LaY3Sc4O12 (space group Pm, No. 6) by DFT (r2SCAN) => r2SCAN high-frequency relative permittivity 4.42
Zn2SiO4 phase III by DFT (r2SCAN) => r2SCAN high-frequency relative permittivity 3.01
huntite-type SmAl3(BO3)4 by DFT (r2SCAN) => r2SCAN high-frequency relative permittivity 3.11
post-titanite CaGe2O5 by DFT (r2SCAN) => r2SCAN high-frequency relative permittivity 3.64
GaTiTaO6 (space group P4_2nm, No. 102) by DFT (r2SCAN) => r2SCAN high-frequency relative permittivity 5.48
AlNbO4 (space group P2/c, No. 13) by DFT (r2SCAN) => r2SCAN high-frequency relative permittivity 4.63
K2LiVO4 (space group C2/m) by DFT (r2SCAN) => r2SCAN high-frequency relative permittivity 2.78
LaRhS3 (space group Pnma) by DFT (r2SCAN) => r2SCAN high-frequency relative permittivity 12.74
Cu2CdSiSe4 (space group Pmn21) by DFT (r2SCAN) => r2SCAN high-frequency relative permittivity 8.13
AgInSiS4 (space group I-4, No. 82) by DFT (r2SCAN) => r2SCAN high-frequency relative permittivity 5.49
defect chalcopyrite CdIn2Te4 by DFT (r2SCAN) => r2SCAN high-frequency relative permittivity 8.21
Ba3Ge2P4 (space group P2_1/c, No. 14) by DFT (r2SCAN) => r2SCAN high-frequency relative permittivity 9.29
Mg2HgZnS4 (space group I-42m, No. 121) by DFT (r2SCAN) => r2SCAN high-frequency relative permittivity 5.08
YAl3O6 (space group C2/c) by DFT (r2SCAN) => r2SCAN high-frequency relative permittivity 3.26
Cd3O(OH)4 (space group P-3m1, No. 164) by DFT (r2SCAN) => r2SCAN high-frequency relative permittivity 3.68
Bi2SiO5 (space group Cmc21) by DFT (r2SCAN) => r2SCAN high-frequency relative permittivity 4.55
NaGeTaO5 (space group C2/c, No. 15) by DFT (r2SCAN) => r2SCAN high-frequency relative permittivity 3.73
AgAl3As2Te2 (space group Fmm2, No. 42) by DFT (r2SCAN) => r2SCAN high-frequency relative permittivity 8.65
AlSiTe3 (space group P-31m, No. 162) by DFT (r2SCAN) => r2SCAN high-frequency relative permittivity 9.50
Tl3VS4 (space group I-43m, No. 217) by DFT (r2SCAN) => r2SCAN high-frequency relative permittivity 7.09
ordered Cd0.75Zn0.25S (space group I-42m, No. 121) by DFT (r2SCAN) => r2SCAN high-frequency relative permittivity 5.51
MgAlON (space group Pca2_1, No. 29) by DFT (r2SCAN) => r2SCAN high-frequency relative permittivity 3.49
Ag3SbS4 (space group Pmn2_1, No. 31) by DFT (r2SCAN) => r2SCAN high-frequency relative permittivity 7.95
CaB2C6 (space group Amm2, No. 38) by DFT (r2SCAN) => r2SCAN high-frequency relative permittivity 10.94
MgTiN2 (space group R-3m, No. 166) by DFT (r2SCAN) => r2SCAN high-frequency relative permittivity 9.99
Mg2In2Te5 (space group P-3m1, No. 164) by DFT (r2SCAN) => r2SCAN high-frequency relative permittivity 8.05
Ca2Ge3O8 (space group C2/m) by DFT (r2SCAN) => r2SCAN high-frequency relative permittivity 3.40
Tl2PbS2 (space group P-3m1, No. 164) by DFT (r2SCAN) => r2SCAN high-frequency relative permittivity 11.08
Cs2CeO3 (space group Cmc2_1, No. 36) by DFT (r2SCAN) => r2SCAN high-frequency relative permittivity 3.57
Sr3AsP2 (space group P-62m, No. 189) by DFT (r2SCAN) => r2SCAN high-frequency relative permittivity 6.84
ZnIn2SnO6 (space group R3, No. 146) by DFT (r2SCAN) => r2SCAN high-frequency relative permittivity 4.37
Rb2CdO2 (space group Pbcn) by DFT (r2SCAN) => r2SCAN high-frequency relative permittivity 3.43